Compound; Space group; System; Method; Shortest Re–As separation, defect charge +1 [Å]; Re dopant offset from the lattice site at q = +1 [Å]; Shortest Re–As separation, defect charge 0 [Å]; Re dopant offset from the lattice site at q = 0 [Å]; Shortest Re–As separation, defect charge -1 [Å]; Re dopant offset from the lattice site at q = -1 [Å]
Al4Sb3As; No. 215; Re-on-Al substitution, an ordered alloy; DD-RSH-CAM; 2.48; 0.22; 2.43; 0.05; 2.54; 0.16